PBEsol predicts that the ScBiO3 (0 1 0) surface (P2_1/c, #14) (11.1 Å film) has an ionization energy of 5.71 eV.

PBEsol gives the Mn2ZnC (11-20) surface (R-3m, #166) (5.6 Å film) an average nearest-neighbor distance ⟨dNN⟩ of 2.037 Å, a film thickness (nucleus to nucleus) of 4.268 Å and a smallest interatomic separation of 1.852 Å.

HISS predicts that a hydrogen atom occupying an oxygen lattice site in scheelite-type SrMoO4 (12.5% H) has a theoretical highest occupied to lowest unoccupied eigenvalue gap of 3.197 eV and a net magnetic moment of the simulation cell (spin only) of 1 μB.

BEEF-vdW gives the neutral silicon vacancy (site 3 of 6) in V2Co3NiSi6 (R3m, #160) (36-atom cell) a DOS near EF (about ±0.4 eV) of 0.504 states/eV per atom.

r2SCAN predicts that Ru2PO5 (I41/amd) has a mass density of 5.686 g/cm3, an average nearest-neighbor distance ⟨dNN⟩ of 1.732 Å, a length of lattice vector a of 5.385 Å, a unit-cell edge length c of 12.61 Å and a mean separation ⟨d⟩ between ruthenium and its 6 closest neighbors of 2.083 Å.

PET-MAD-S 1.6 (machine-learned potential) gives CuCdHgAlS4 (I-4, #82) a θD from the mean sound velocity of 255.3 K.

DD-r2SCANH gives the neutral cadmium vacancy (site 5 of 5) in PbCd5S2Se4 (Cm, #8) (36-atom cell) a theoretical widest band gap in the vicinity of the Fermi level of 0.981 eV and a theoretical highest occupied to lowest unoccupied eigenvalue gap of 0.935 eV.

SCAN gives the Al2Ge2O7 (0 0 1) surface (C2/c, #15) (13.7 Å film) an ionization energy of 8.23 eV.

r2SCAN+SOC gives the SrPd4Bi2 (1 0 0) surface (P4_2/mnm, #136) (12.3 Å film) a workfunction of 3.33 eV.

r2SCAN predicts that Rb3LaCl6 (R-3, #148) has a theoretical widest band gap in the vicinity of the Fermi level of 5.634 eV and a theoretical highest occupied to lowest unoccupied eigenvalue gap of 5.634 eV.

r2SCAN-L gives an iridium atom occupying a rhodium lattice site (next to 8 Rh and 4 V) in VRh6Ga (P4/mmm, #123) (1 in 24) (remark: doubtful: it includes the strain energy of another functional's geometry) an energy of substitution of -0.18 eV.

LDA gives the NbCoGe (11-20) surface (P6_3mc, #186) (4.0 Å film) a DOS near EF (about ±0.2 eV) of 0.746 states/eV per atom.

MS-B86bl gives Zn4Se3Te (Amm2, #38) a theoretical widest band gap in the vicinity of the Fermi level of 1.042 eV and a theoretical highest occupied to lowest unoccupied eigenvalue gap of 1.042 eV.

PBEsol gives a neutral Sc vacancy (site 2 of 2) in Ba4Sc3O10 (I4/mmm) (34-atom cell) a DOS near EF (about ±0.4 eV) of 1.075 states/eV per atom.

r2SCAN gives the Co3Ni (1 0 0) surface (Pmmn, #59) (11.9 Å film) a DOS near EF (about ±0.2 eV) of 0.742 states/eV per atom, a degree of spin polarisation around EF of -60.08 % and a maximum atom-resolved spin moment of 1.987 μB.

rigid-ion Morse (force field) gives Ni4SnSiO8 (F-43m, #216) a shear modulus (VRH average) of 60.37 GPa, an aggregate Young's modulus Y (VRH) of 160.9 GPa, a highest zone-center phonon frequency of the computed cell of 917.5 1/cm, a ΔE_mix vs. Fd-3m Ni2SiO4 and Fd-3m Ni2SnO4 of 32.22 meV/atom, a Poisson's ratio νH in the Hill approximation of 0.333 and a longitudinal sound velocity vl (polycrystalline) of 6.483 km/s.